Computed values

Ru(0001) with 1.0 Cl per nm² on its terrace, etch step *RuO3 + *Cl → RuO3Cl(g) (the Ru is an adatom, and takes Cl from the terrace), 1.01 nm² cell | r²SCAN+rVV10 (remark: not checked against measurements; a higher saddle may lie on the way; a lower path may exist; the open-shell product is less sure) | overall energy barrier, desorption included (largest energy rise from any state to any later state): 6.87 eV
MgAl2O4 spinel (space group Fd-3m), Na on Al's site, in the growth that favours it most, with chemical potentials relative to the elements of -2.29 eV for Na and -6.77 eV for Al | r²SCAN with HSE06 band edges (remark: not converged with the cell's size; not checked against measurements) | defect formation energy at the valence band maximum (q = -2): 8.43 eV | E_form (E_F at midgap): 1.25 eV
a-InGaZnO4 model prepared by cooling at 270 K/ps, Ga atom (bonded to 4 O; 3.52 Å from the defect) at interstitial H (charge -1; as a hydroxyl; nearest metals Zn at 2.4 Å, Ga at 2.4 Å, Ga at 2.5 Å, In at 2.7 Å and Zn at 2.7 Å) | DFT (r2SCAN) (remark: not checked against measurements; a learned potential made the glass; the structure isn't a minimum in HSE06; it may ionize in a larger cell; metals trap two of the electrons, and in HSE06 such forms are almost never as stable as charge +1; without the cell's charged background, about 0.2 eV higher per unit of positive charge; with the core hole its sign may differ) | ΔE_B(Ga 1s, initial state) with respect to the pristine-film Ga average: 0.00 eV | Ga 1s binding energy shift in the initial-state approximation, relative to the same atom without the defect: 0.03 eV
supported Mo_6 cluster on bare GaN(10-10), lowest-energy structure found, unreacted with the surface | r²SCAN+rVV10 (remark: this method missed its lab check; a larger cell may hold a lower, longer shape; rests on an intact structure that is metastable against reacting with the surface; the flat form isn't level) | fragmentation energy, N → 4 + 2 atoms, both fragments adsorbed: 2.14 eV | fragmentation energy, N → 3 + 3 atoms, both fragments adsorbed: 2.91 eV
gas-phase reaction InMe2(iPr) → InMe2 + iPr | a collision-limit estimate on r²SCAN-D4//PBE0-D3(BJ) (remark: not checked against measurements) | log10 of the upper limit to the high-pressure-limit rate constant (s⁻¹) at 200 °C: -2.3 | log10 of the upper limit to the high-pressure-limit rate constant (s⁻¹) at 300 °C: 1.4 | log10 of the upper limit to the high-pressure-limit rate constant (s⁻¹) at 400 °C: 4.0
D019 Al3Y(0001) roughened by a half-monolayer strip of its own atoms between two straight steps, terraces ~10.9 Å wide, 137 Å² lateral cell | LAK + Boltzmann transport (remark: the same calculation in r2SCAN missed its lab check on pure metals) | diffuse scattering fraction 1 - p (0 for specular scattering): 0.590 | current-direction-averaged slope of film resistivity versus inverse thickness per surface, thick-film limit: 33.81 μΩ cm nm | single-surface contribution to Δρ·d in a thick film with [11-20] current parallel to the steps: 32.34 μΩ cm nm | excess resistivity–thickness product per surface in the thick-film limit, with current along [1-100] normal to the step edges: 35.19 μΩ cm nm
gaseous IrCl(NH2), name: amidochloroiridium | ωB97M-V//ωB97X-D3(BJ) (remark: a ground state's spin is unsure) | spin multiplicity of the ground state: 2
the reaction MoO2Cl2* + Si* → MoO2Cl* + SiCl* on Si-terminated tetragonal MoSi2(112) precovered with 16.9 Si per nm², 1.24 nm² cell | r²SCAN+rVV10//rev-vdW-DF2 (remark: the same calculation in rev-vdW-DF2 missed its lab check on clean surfaces' barriers; the surface itself rearranges; the layer rearranges into a lower form than its reference; the layer has a lower arrangement that the search missed; the barrier may be too low, as DFT didn't follow the whole path; DFT didn't follow the whole path) | transition-state energy relative to the separately adsorbed reactants: 0.04 eV